DFT results

Formula  Case  Method  Remark  Infrared intensity per cell, sum of the two in-plane polarizations [km/mol]
dehydroxylated α-quartz SiO2(0001) with a siloxane-bridge termination  band of the Si-O stretch of O bonded to Hf and Si (one mode per cell) at the reacting site after the step HfCl4 → HfCl3* + Cl*, 1.4 nm² cell  DFT-PBEsol  not checked against measurements; the product may have lower forms; rough, from few k-points  180